Simulation summary

Compound  Case  Functional  Remark  Static dielectric tensor component ε_11 = ε_22 at constant strain (3 ∥ c)  Static relative permittivity ε_r along c at constant strain
Y-substituted wurtzite Al0.67Sc0.33N (16.7% cation-site substitution)  (0001) film at -2% biaxial strain, one quasi-random Al24Sc16Y8N48 cell  DFT (PBEsol)  not checked against measurements  11.07  15.01